Simulation summary

With r2SCAN with a full core hole, we obtain for an O atom (neighbours Zn at 2.01 Å (which has 4 O), Zn at 2.03 Å (4 O), In at 2.14 Å (5 O), In at 2.31 Å (4 O); 2.43 Å from the defect) at an O vacancy (charge 0; the missing O was bonded to 3 In and 1 Ga; nearest metals Ga at 1.6 Å, In at 1.9 Å, In at 2.4 Å, In at 2.4 Å and Ga at 3.5 Å) in a-InGaZnO (In:Ga:Zn = 2:1:2) (broadened by 1 eV, energy scale aligned to the experimental peak of ZnO) (remark: not checked against measurements; a learned potential made the glass) an absolute height of the 1st of 5 peaks in the oxygen K-edge absorption spectrum of 0.99 Mb, an O K-edge absorption cross section at the 2nd of 5 peaks of 0.79 Mb, a peak absorption cross section σ_peak at the oxygen K edge (3rd peak out of 5) of 0.76 Mb, an O K-edge absorption cross section at the 4th of 5 peaks of 0.55 Mb and an O K-edge absorption cross section at the 5th of 5 peaks of 0.44 Mb. Calculations on an O atom (neighbours Ga at 1.83 Å (which has 4 O), Ga at 1.93 Å (5 O), Zn at 2.04 Å (4 O)) in amorphous InGaZnO4 (cooled at 3 K/ps) (defect-free, quenched sample 4, 1 eV broadening, energy scale calibrated to ZnO's measured peak) with LAK with a full core hole on r2SCAN geometries (remark: not checked against measurements; a learned potential made the glass) yield an absolute height of the 1st of 4 peaks in the oxygen K-edge absorption spectrum of 1.13 Mb, an O K-edge absorption cross section at the 2nd of 4 peaks of 0.83 Mb, a peak absorption cross section σ_peak at the oxygen K edge (3rd peak out of 4) of 0.82 Mb and an O K-edge absorption cross section at the 4th of 4 peaks of 0.37 Mb. Calculations on an O atom (neighbours Zn at 1.99 Å (which has 4 O), Zn at 1.99 Å (4 O), Ga at 2.05 Å (5 O), In at 2.10 Å (5 O)) in a-InGaZnO (In:Ga:Zn = 5:1:3) (melt-quench model no. 3, without defects, 1 eV smearing, energy calibration from the experimental ZnO peak position) with LAK with a full core hole on r2SCAN geometries (remark: not checked against measurements; a learned potential made the glass) yield an absolute height of the 1st of 3 peaks in the oxygen K-edge absorption spectrum of 0.95 Mb, an O K-edge absorption cross section at the 2nd of 3 peaks of 0.93 Mb and a peak absorption cross section σ_peak at the oxygen K edge (3rd peak out of 3) of 0.45 Mb. With r2SCAN with half a core hole, we obtain for an O atom (neighbours Ga at 1.90 Å (which has 5 O), Zn at 1.91 Å (4 O), Zn at 2.12 Å (5 O), In at 2.16 Å (6 O)) in a-InGaZnO (In:Ga:Zn = 3:1:1) (melt-quench model no. 1, without defects, 1 eV smearing, energy calibration from the experimental ZnO peak position) (remark: not checked against measurements; a learned potential made the glass) an absolute height of the 1st of 2 peaks in the oxygen K-edge absorption spectrum of 1.41 Mb and an O K-edge absorption cross section at the 2nd of 2 peaks of 0.83 Mb. With LAK with a full core hole on r2SCAN geometries, we obtain for an O atom (neighbours Ga at 1.87 Å (which has 4 O), Ga at 2.05 Å (5 O), In at 2.10 Å (5 O)) in amorphous InGaO_x (In/Ga = 3/1) (melt-quench model no. 2, without defects, 1 eV smearing, energy calibration from the experimental ZnO peak position) (remark: not checked against measurements; a learned potential made the glass) an absolute height of the 1st of 3 peaks in the oxygen K-edge absorption spectrum of 1.12 Mb, an O K-edge absorption cross section at the 2nd of 3 peaks of 0.67 Mb and a peak absorption cross section σ_peak at the oxygen K edge (3rd peak out of 3) of 0.40 Mb. Calculations on an O atom (neighbours Ga at 1.87 Å (which has 4 O), Ga at 1.89 Å (5 O), Ga at 2.07 Å (6 O), Ga at 2.32 Å (5 O)) in amorphous form of Ga2O3 (melt-quench model no. 4, without defects, 1 eV smearing, energy calibration from the experimental ZnO peak position) with LAK with a full core hole on r2SCAN geometries (remark: not checked against measurements; a learned potential made the glass) yield an absolute height of the 1st of 3 peaks in the oxygen K-edge absorption spectrum of 1.24 Mb, an O K-edge absorption cross section at the 2nd of 3 peaks of 0.75 Mb and a peak absorption cross section σ_peak at the oxygen K edge (3rd peak out of 3) of 0.83 Mb. Calculations on an O atom (neighbours Zn at 1.90 Å (which has 4 O), Zn at 1.91 Å (4 O), Zn at 1.98 Å (4 O)) in a-InGaZnO (In:Ga:Zn = 5:1:6) (melt-quench model no. 3, without defects, 1 eV smearing, energy calibration from the experimental ZnO peak position) with LAK with a full core hole on r2SCAN geometries (remark: not checked against measurements; a learned potential made the glass) yield an absolute height of the 1st of 2 peaks in the oxygen K-edge absorption spectrum of 1.00 Mb and an O K-edge absorption cross section at the 2nd of 2 peaks of 0.49 Mb. Calculations on an O atom (of a hydroxyl; neighbours In at 2.15 Å (which has 6 O), In at 2.24 Å (5 O), In at 2.36 Å (6 O); H at 1.065 Å; 1.06 Å from the defect) at interstitial H (charge +1; as a hydroxyl; nearest metals In at 2.6 Å, In at 2.6 Å, In at 2.7 Å, In at 2.8 Å and In at 2.8 Å) in amorphous InZnO_x (In/Zn = 1/1) (broadened by 1 eV, energy scale aligned to the experimental peak of ZnO) with LAK with a full core hole on r2SCAN geometries (remark: not checked against measurements; a learned potential made the glass; includes a lasting rearrangement of the glass) yield an absolute height of the 1st of 2 peaks in the oxygen K-edge absorption spectrum of 0.80 Mb and an O K-edge absorption cross section at the 2nd of 2 peaks of 1.30 Mb. With r2SCAN with a full core hole, we obtain for an O atom (of a hydroxyl; neighbours Zn at 1.94 Å (which has 5 O), In at 2.11 Å (5 O); H at 1.017 Å; 1.02 Å from the defect) at interstitial H (charge +1; as a hydroxyl; nearest metals Zn at 2.3 Å, In at 2.4 Å, Ga at 2.5 Å, Zn at 2.7 Å and In at 3.0 Å) in a-InGaZnO (In:Ga:Zn = 4:2:3) (broadened by 1 eV, energy scale aligned to the experimental peak of ZnO) (remark: not checked against measurements; a learned potential made the glass; includes a lasting rearrangement of the glass) an absolute height of the 1st of 3 peaks in the oxygen K-edge absorption spectrum of 0.95 Mb, an O K-edge absorption cross section at the 2nd of 3 peaks of 0.78 Mb and a peak absorption cross section σ_peak at the oxygen K edge (3rd peak out of 3) of 1.18 Mb. With r2SCAN with half a core hole, we obtain for an O atom (neighbours Zn at 1.93 Å (which has 4 O), Zn at 1.94 Å (4 O), Zn at 2.05 Å (4 O), In at 2.26 Å (5 O)) in amorphous In-Zn oxide (In:Zn = 1:3) (defect-free, quenched sample 1, 1 eV broadening, energy scale calibrated to ZnO's measured peak) (remark: not checked against measurements; a learned potential made the glass) an absolute height of the 1st of 3 peaks in the oxygen K-edge absorption spectrum of 1.15 Mb, an O K-edge absorption cross section at the 2nd of 3 peaks of 1.26 Mb and a peak absorption cross section σ_peak at the oxygen K edge (3rd peak out of 3) of 0.67 Mb. Calculations on an O atom (neighbours Zn at 1.97 Å (which has 4 O), In at 2.13 Å (5 O), In at 2.19 Å (5 O), In at 2.22 Å (5 O)) in a-InGaZnO (In:Ga:Zn = 2:1:1) (melt-quench model no. 1, without defects, 1 eV smearing, energy calibration from the experimental ZnO peak position) with LAK with a full core hole on r2SCAN geometries (remark: not checked against measurements; a learned potential made the glass) yield an absolute height of the 1st of 2 peaks in the oxygen K-edge absorption spectrum of 1.14 Mb and an O K-edge absorption cross section at the 2nd of 2 peaks of 0.93 Mb. With LAK with a full core hole on r2SCAN geometries, we obtain for an O atom (neighbours Zn at 1.93 Å (which has 4 O), In at 2.05 Å (5 O), In at 2.17 Å (5 O)) in amorphous In-Ga-Zn oxide (In:Ga:Zn = 1:1:2) (defect-free, quenched sample 2, 1 eV broadening, energy scale calibrated to ZnO's measured peak) (remark: not checked against measurements; a learned potential made the glass) an absolute height of the 1st of 3 peaks in the oxygen K-edge absorption spectrum of 1.01 Mb, an O K-edge absorption cross section at the 2nd of 3 peaks of 0.78 Mb and a peak absorption cross section σ_peak at the oxygen K edge (3rd peak out of 3) of 0.45 Mb. Calculations on an O atom (neighbours In at 2.10 Å (which has 5 O), In at 2.21 Å (6 O), In at 2.21 Å (6 O); 2.48 Å from the defect) at an O vacancy (charge +2; the missing O was bonded to 3 In; nearest metals In at 2.5 Å, In at 2.7 Å, In at 2.8 Å, In at 2.9 Å and In at 3.6 Å) in amorphous form of In2O3 (broadened by 1 eV, energy scale aligned to the experimental peak of ZnO) with r2SCAN with half a core hole (remark: not checked against measurements; a learned potential made the glass) yield an absolute height of the 1st of 3 peaks in the oxygen K-edge absorption spectrum of 1.03 Mb, an O K-edge absorption cross section at the 2nd of 3 peaks of 0.97 Mb and a peak absorption cross section σ_peak at the oxygen K edge (3rd peak out of 3) of 0.49 Mb. Calculations on an O atom (neighbours Ga at 1.90 Å (which has 4 O), Zn at 1.92 Å (4 O), Zn at 2.03 Å (4 O), Zn at 2.09 Å (5 O)) in a-InGaZnO (In:Ga:Zn = 1:3:6) (melt-quench model no. 3, without defects, 1 eV smearing, energy calibration from the experimental ZnO peak position) with LAK with a full core hole on r2SCAN geometries (remark: not checked against measurements; a learned potential made the glass) yield an absolute height of the 1st of 3 peaks in the oxygen K-edge absorption spectrum of 1.00 Mb, an O K-edge absorption cross section at the 2nd of 3 peaks of 0.82 Mb and a peak absorption cross section σ_peak at the oxygen K edge (3rd peak out of 3) of 0.74 Mb. With r2SCAN with half a core hole, we obtain for an O atom (neighbours Ga at 1.96 Å (which has 4 O), In at 2.11 Å (5 O), In at 2.16 Å (5 O), In at 2.65 Å (6 O); 1.96 Å from the defect) at an O vacancy (charge +2; the missing O was bonded to 3 In and 1 Ga; nearest metals In at 2.2 Å, In at 2.3 Å, In at 2.4 Å, Ga at 2.4 Å and In at 3.1 Å) in a-InGaZnO (In:Ga:Zn = 4:1:1) (broadened by 1 eV, energy scale aligned to the experimental peak of ZnO) (remark: not checked against measurements; a learned potential made the glass) an absolute height of the 1st of 3 peaks in the oxygen K-edge absorption spectrum of 1.36 Mb, an O K-edge absorption cross section at the 2nd of 3 peaks of 0.68 Mb and a peak absorption cross section σ_peak at the oxygen K edge (3rd peak out of 3) of 0.52 Mb. With r2SCAN with half a core hole, we obtain for an O atom (neighbours Ga at 1.88 Å (which has 4 O), In at 2.21 Å (6 O), In at 2.22 Å (6 O), In at 2.36 Å (6 O)) in amorphous InGaO_x (In/Ga = 1/1) (melt-quench model no. 3, without defects, 1 eV smearing, energy calibration from the experimental ZnO peak position) (remark: not checked against measurements; a learned potential made the glass) an absolute height of the 1st of 2 peaks in the oxygen K-edge absorption spectrum of 1.46 Mb and an O K-edge absorption cross section at the 2nd of 2 peaks of 1.05 Mb. Calculations on an O atom (of a hydroxyl; neighbours Zn at 2.16 Å (which has 5 O), In at 2.20 Å (6 O), In at 2.26 Å (6 O); H at 0.977 Å; 0.98 Å from the defect) at interstitial H (charge +1; as a hydroxyl; nearest metals Zn at 2.5 Å, Zn at 2.5 Å, In at 2.6 Å, Zn at 2.7 Å and In at 2.7 Å) in a-InGaZnO (In:Ga:Zn = 1:1:4) (broadened by 1 eV, energy scale aligned to the experimental peak of ZnO) with r2SCAN with a full core hole (remark: not checked against measurements; a learned potential made the glass; includes a lasting rearrangement of the glass) yield an absolute height of the 1st of 3 peaks in the oxygen K-edge absorption spectrum of 1.26 Mb, an O K-edge absorption cross section at the 2nd of 3 peaks of 0.87 Mb and a peak absorption cross section σ_peak at the oxygen K edge (3rd peak out of 3) of 0.39 Mb. Calculations on the mean spectrum of 32 random O atoms in a-InGaZnO (In:Ga:Zn = 1:2:1) (defect-free model, absolute energies fixed by the experimental peak of ZnO, 1 eV broadening applied) with r2SCAN with a full core hole (remark: not checked against measurements; a learned potential made the glass) yield an O K-edge peak absorption cross section (single peak) of 0.97 Mb.